Computed values

- FeIn₂AlO₆ (R3), 300 K: r²SCAN+U lattice thermal conductivity (a) 11 W/(m K), lattice thermal conductivity (b) 11 W/(m K), lattice thermal conductivity (c) 11 W/(m K)
- YNbRh₂Bi₂ (Pmn2₁), 600 K: DFT (r2SCAN) lattice thermal conductivity 2.9 W/(m K), isotopically pure lattice thermal conductivity 2.9 W/(m K), lattice thermal conductivity in 100 nm grains 2.0 W/(m K), lattice thermal diffusivity 1.6 mm²/s, isochoric heat capacity 1.83 MJ/(m³ K), heat capacity weighted anharmonic linewidth percent of frequency 1.5